crystal & symmetry & system & functional & remark & result \\
\hline
MoSi₂(101̄1) surface reaction MoO₂Cl* → MoOCl* + O* (hexagonal crystal structure, Si-terminated slab) & - & - & RPBE//rev-vdW-DF2 & only an estimate, as no saddle converged & activation barrier relative to the adsorbed reactant 0.67 eV \\
ordered Hf₀.₅Zr₀.₅O₂ & Pc & substitutional Cr on the Hf site, ordered alloy, lowest-energy configuration for each charge state & HSE & not checked against measurements & V_rel (q = -2, E_F = VBM) 3.1 Å³; trace of the relaxation volume tensor for q = -2, E_F at the CBM -0.4 Å³ \\
W(110) (bare) against a-Si₃N₄ terminated by NH₂ at 4.3 per nm² and NH at 4.3 per nm² & - & initial uptake of HfCl4 after the inhibitor butyl(dimethylamino)dimethylsilane (100 Pa; a full layer wherever it stays), precursor partial pressure 10 Pa & transition-state theory on r²SCAN+rVV10 (no better than guessing on published processes) & this method missed its lab check on sticking probabilities; first steps on ideal surfaces, not a film's selectivity; one patch of a glass that a learned potential made; the limits are for a further step that takes 1 s or no time; the slab has a lower form; this approach missed its lab check on selectivity; uptake on Si3N4 may be too high; uptake on W(110) is rough & lower bound on the orders of magnitude by which uptake is faster on W(110) than on Si₃N₄ at 250 °C -1.8; lower bound on the orders of magnitude by which uptake is faster on W(110) than on Si₃N₄ at 350 °C -4.3; upper end of the range of log10(rate on W(110) / rate on Si₃N₄) for uptake at 250 °C 0.0; upper end of the range of log10(rate on W(110) / rate on Si₃N₄) for uptake at 350 °C -0.2 \\
gaseous SbCl2(SMe) & - & name: dichloro(methanethiolato)antimony & ωB97M-V//ωB97X-D3(BJ) & - & cation relaxation energy (E_relaxed − E_neutral geometry) -0.42 eV; energy of the relaxed anion relative to the anion at the neutral geometry -1.48 eV \\
bare copper(111) & - & reaction [C6H13S]* + HfCp(NMe2)3 → NMe2* + [C6H13S]Hf(C5H5)(NMe2)2 (HfCp(NMe2)3 = (cyclopentadienyl)tris(dimethylamido)hafnium) at a full inhibitor layer of hexanethiol (bound by HexSH → C6H13S* + ½ H2; 6.1 per nm²), less one molecule per cell,, supercell area 1.48 nm², p_gas = 10 Pa & transition-state theory on optB88-vdW//r²SCAN+rVV10 & not checked against measurements; a lower path may exist; a surface atom is drawn up, over an unknown barrier; an inhibitor lifts off the surface, over an unknown barrier; from a constrained structure, not a true saddle; with estimated vibrations & log k (base 10, k in s⁻¹) for the surface reaction from the adsorbed state at 250 °C -40.1 \\
gallium monoarsenide (GaAs) & - & Ga vacancy defect complexed with H in an interstitial position, charge -1, spin 1/2, about Cs symmetry, nucleus: As with 4 Ga at 2.45 to 2.49 Å, 4.16 Å from the atom with the most spin, mean of 2 alike & DD-PBE0 on HSE06 geometries & probably depends on the cell's size & ⁷⁵As NQCC 13.3 MHz; spin density integrated over the atom's Voronoi cell 0.039 electrons \\
gaseous P(NH2) & - & name: amidophosphorus & binary-encounter-Bethe (BEB) theory on Hartree-Fock orbitals with an ωB97M-V threshold & not checked against measurements; a ground state's spin is unsure & maximum total EI cross section 6.35 Å²; energy of the electron-impact ionisation cross-section maximum 64 eV \\
aqueous Si-N scission with H₃PO₄ as the etching species (Si(NH₂)₃-NHCH₃ cluster for SiCN) & - & 3 extra explicit H2O, [etchant] = 1 M, associative pathway & LC-ωPBE-D3(BJ)/SMD//B3LYP-D4 & this method missed its lab check & Gibbs free energy of association of the separated reactants into the reactant complex at 25 °C -34.3 kJ mol⁻¹; activation free energy ΔG‡ from the isolated reactants to TS1 at 25 °C (H transfer with formation of the Si-O bond) -11.4 kJ mol⁻¹; ΔG of the first intermediate (adduct) vs. separated reactants at 25 °C -98.1 kJ mol⁻¹; free energy of the hydrogen-transfer transition state TS2 with respect to the isolated reactants at 25 °C -74.4 kJ mol⁻¹; Gibbs free energy of the second intermediate (adduct) relative to the separated reactants at 25 °C -83.9 kJ mol⁻¹; Gibbs free energy of TS3 (Si-O bond formation) relative to the separated reactants at 25 °C -64.3 kJ mol⁻¹ \\